Computed values

crystal & symmetry & system & theory & remark & result \\
\hline
HfWFe2 & P4/mmm & (110) surface, 4.2 Å film & MACE-MPA-0 (machine-learned potential) & - & γ$_{surf}$ 2.2 J/m² \\
MnCo$_2$ & P$\bar{3}$m1, no. 164 & - & DFT (PBE) & doubtful: it includes the strain energy of another functional's geometry & E$_{form}$ 0.1 eV per atom \\
Mo$_3$Mn$_3$Pt$_2$ & P$\bar{6}$m2, no. 187 & - & DFT (PBE) & - & electronic DOS in a window of about ±0.4 eV centered on the Fermi energy 0.892 states/eV per atom \\
Sc2AsP & P4/mmm & - & PET-OMat-S (machine-learned potential) & - & volume 20 Å³/atom \\
Pd$_2$Ni$_5$ & C2/m, no. 12 & (100) facet, 8.0-Å-thick slab & DFT (PBEsol) & - & electronic DOS in a window of about ±0.2 eV centered on the Fermi energy 1.765 states/eV per atom; DOS spin polarization near E$_F$ -77.91 %; largest local magnetic moment (spin contribution) 0.824 μB \\
SnHfS$_3$ & Pnma, no. 62 & (010) facet, 7.4-Å-thick slab & DFT-LDA & - & γ$_{surf}$ 0.7 J/m² \\
Co$_3$NiSi$_8$ & Pmmm, no. 47 & - & DFT (PBE) & - & electronic DOS in a window of about ±0.4 eV centered on the Fermi energy 0.271 states/eV per atom \\
ordered Mo$_{0.5}$W$_{0.5}$Se$_2$ & P$\bar{3}$m1, no. 164 & Se$_{Mo}^{0}$, 36-atom simulation cell, with respect to the elemental phases & DFT-LDA & doubtful: it includes the strain energy of another functional's geometry & defect formation enthalpy ΔH$_f$ 4.8 eV \\
PbTiCl$_6$ & R3, no. 146 & - & PBE+D3(BJ) & doubtful & m$_e$* 7.37 m₀ \\
AlB$_3$N$_2$P$_2$ & P2$_1$/m, no. 11 & - & PBE+D3(BJ) & - & E$_{form}$ -0.3 eV per atom \\
BaNi2As2 & C2/m & (001) surface, 11.7 Å film & optB88-vdW & - & γ$_{surf}$ 0.8 J/m² \\
magnesium metagermanate (MgGeO$_3$) & C2/m, no. 12 & Ge$_{Mg}^{0}$, 30-atom simulation cell, with respect to the elemental phases & r2SCAN meta-GGA & doubtful: it includes the strain energy of another functional's geometry & defect formation enthalpy ΔH$_f$ 5.5 eV \\